ZrMn$_{4}$In (No. 216), Sc atom occupying a Zr lattice site, sublattice concentration 1/4 by PBEsol+DMFT => maximum long-time d-shell magnetic moment in the paramagnetic phase 3.140 μ_B, largest instantaneous d-electron local moment 3.414 μ_B
Hf$_{3}$V$_{2}$Se$_{9}$Te (No. 156), Bi atom occupying a vanadium lattice site (next to 6 Se), sublattice concentration 1/6 by PBEsol+DMFT => maximum long-time d-shell magnetic moment in the paramagnetic phase 1.312 μ_B, largest instantaneous d-electron local moment 2.182 μ_B
MgVI$_{4}$ (No. 166) by PBEsol+DMFT => maximum long-time d-shell magnetic moment in the paramagnetic phase 3.024 μ_B, largest instantaneous d-electron local moment 3.115 μ_B
Ca$_{3}$FeN$_{3}$ (No. 176), neutral Fe-site vacancy, supercell of 28 atoms by PBEsol+DMFT => maximum long-time d-shell magnetic moment in the paramagnetic phase 2.250 μ_B, largest instantaneous d-electron local moment 2.614 μ_B
Zr5V2C2N5 (P1) by PBEsol+DMFT => maximum long-time d-shell magnetic moment in the paramagnetic phase 0.774 μ_B, largest instantaneous d-electron local moment 1.925 μ_B
NbIr3 (Pm-3m) by PBEsol+DMFT => maximum long-time d-shell magnetic moment in the paramagnetic phase 0.000 μ_B, largest instantaneous d-electron local moment 1.691 μ_B
double perovskite Sr$_{2}$GdRuO$_{6}$, neutral Sr on the Ru site, supercell of 40 atoms by PBEsol+DMFT (remark: not the ground state) => maximum long-time d-shell magnetic moment in the paramagnetic phase 2.241 μ_B, largest instantaneous d-electron local moment 2.584 μ_B
zinc-blende AlAs (F-43m), Ni substituting for Al, 1 in 16 by PBEsol+DMFT => maximum long-time d-shell magnetic moment in the paramagnetic phase 0.429 μ_B, largest instantaneous d-electron local moment 1.040 μ_B
CrTi2NbN4 (P2/m) by PBEsol+DMFT => maximum long-time d-shell magnetic moment in the paramagnetic phase 1.787 μ_B, largest instantaneous d-electron local moment 2.393 μ_B
CoAl$_{3}$ (No. 194), (0001)-oriented surface, d$_{slab}$ = 3.7 Å by PBEsol+DMFT => maximum long-time d-shell magnetic moment in the paramagnetic phase 0.255 μ_B, largest instantaneous d-electron local moment 1.374 μ_B, QP mass enhancement 1.263
FeAlSi (I4mm) by PBEsol+DMFT => maximum long-time d-shell magnetic moment in the paramagnetic phase 0.606 μ_B, largest instantaneous d-electron local moment 1.688 μ_B
Zr3VN4 (R-3m), Ti substituting for V, 1 in 4 by PBEsol+DMFT => maximum long-time d-shell magnetic moment in the paramagnetic phase 1.596 μ_B, largest instantaneous d-electron local moment 2.256 μ_B
Mn$_{2}$PdN (No. 12), C atom occupying a N lattice site, sublattice concentration 1/8 by PBEsol+DMFT => maximum long-time d-shell magnetic moment in the paramagnetic phase 3.148 μ_B, largest instantaneous d-electron local moment 3.433 μ_B
PdGaO2 (P63/mmc) by PBEsol+DMFT => maximum long-time d-shell magnetic moment in the paramagnetic phase 0.086 μ_B, largest instantaneous d-electron local moment 0.884 μ_B
MnPdNiGa (No. 119), (100)-oriented surface, d$_{slab}$ = 7.6 Å by PBEsol+DMFT => maximum long-time d-shell magnetic moment in the paramagnetic phase 4.026 μ_B, largest instantaneous d-electron local moment 4.093 μ_B
CsCl-type LiPb, Ni atom occupying a Li lattice site, doped with 25% nickel by PBEsol+DMFT => maximum long-time d-shell magnetic moment in the paramagnetic phase 0.083 μ_B, largest instantaneous d-electron local moment 0.938 μ_B
HfZr$_{3}$VN$_{5}$ (No. 107), (110)-oriented surface, d$_{slab}$ = 4.5 Å by PBEsol+DMFT (remark: not the ground state) => maximum long-time d-shell magnetic moment in the paramagnetic phase 1.843 μ_B, largest instantaneous d-electron local moment 2.403 μ_B
ZrCo$_{4}$P$_{2}$ (No. 136), (001)-oriented surface, d$_{slab}$ = 3.5 Å by PBEsol+DMFT => maximum long-time d-shell magnetic moment in the paramagnetic phase 0.513 μ_B, largest instantaneous d-electron local moment 1.496 μ_B
YH$_{6}$Cu$_{3}$O$_{6}$Cl$_{3}$ (No. 164) by PBEsol+DMFT (remark: not the ground state) => maximum long-time d-shell magnetic moment in the paramagnetic phase 0.884 μ_B, largest instantaneous d-electron local moment 0.949 μ_B
manganese aluminum (MnAl) (No. 221) by PBEsol+DMFT => maximum long-time d-shell magnetic moment in the paramagnetic phase 2.497 μ_B, largest instantaneous d-electron local moment 2.921 μ_B
Ti4IrCu, (110) film, about 8 Å thick by PBEsol+DMFT => maximum long-time d-shell magnetic moment in the paramagnetic phase 0.513 μ_B, largest instantaneous d-electron local moment 1.754 μ_B, QP mass enhancement 1.254
CoPdNi$_{2}$Te$_{6}$ (No. 146) by PBEsol+DMFT => maximum long-time d-shell magnetic moment in the paramagnetic phase 0.149 μ_B, largest instantaneous d-electron local moment 1.354 μ_B
antiperovskite Co$_{3}$PdN, In atom occupying a Pd lattice site, sublattice concentration 1/8 by PBEsol+DMFT => maximum long-time d-shell magnetic moment in the paramagnetic phase 1.079 μ_B, largest instantaneous d-electron local moment 1.697 μ_B
Co$_{2}$Al$_{3}$ (No. 166) by PBEsol+DMFT => maximum long-time d-shell magnetic moment in the paramagnetic phase 0.312 μ_B, largest instantaneous d-electron local moment 1.402 μ_B, QP mass enhancement 1.583
VRh$_{2}$Ga (No. 139), Ag atom occupying a Rh lattice site, sublattice concentration 1/16 by PBEsol+DMFT => maximum long-time d-shell magnetic moment in the paramagnetic phase 0.653 μ_B, largest instantaneous d-electron local moment 1.934 μ_B
RuI3 (P63/mcm) by PBEsol+DMFT => maximum long-time d-shell magnetic moment in the paramagnetic phase 0.352 μ_B, largest instantaneous d-electron local moment 1.455 μ_B
Sc$_{3}$Ru$_{2}$Al (No. 123) by PBEsol+DMFT => maximum long-time d-shell magnetic moment in the paramagnetic phase 0.047 μ_B, largest instantaneous d-electron local moment 1.439 μ_B, QP mass enhancement 1.050
MgFeIr$_{2}$ (No. 225) by PBEsol+DMFT => maximum long-time d-shell magnetic moment in the paramagnetic phase 2.827 μ_B, largest instantaneous d-electron local moment 2.997 μ_B
MnFe$_{2}$Ga (No. 71), (010)-oriented surface, d$_{slab}$ = 6.0 Å by PBEsol+DMFT => maximum long-time d-shell magnetic moment in the paramagnetic phase 3.601 μ_B, largest instantaneous d-electron local moment 3.744 μ_B
Mg$_{2}$Sc$_{2}$Co (No. 139) by PBEsol+DMFT => maximum long-time d-shell magnetic moment in the paramagnetic phase 0.533 μ_B, largest instantaneous d-electron local moment 1.497 μ_B, QP mass enhancement 1.530
Heusler-type trimanganese silicide by PBEsol+DMFT => maximum long-time d-shell magnetic moment in the paramagnetic phase 2.231 μ_B, largest instantaneous d-electron local moment 2.703 μ_B
Fe4Al3Si (P4/mmm), In substituting for Al (14-fold site), 1 in 12 by PBEsol+DMFT => maximum long-time d-shell magnetic moment in the paramagnetic phase 0.632 μ_B, largest instantaneous d-electron local moment 1.740 μ_B